1. Zn3WO6 (Pna21): r2SCAN total magnetic moment per atom 0.00 Bohr magnetons per atom
2. NaTcO(AsO4) (Pnma): r2SCAN cell volume per atom 12.7 Å³/atom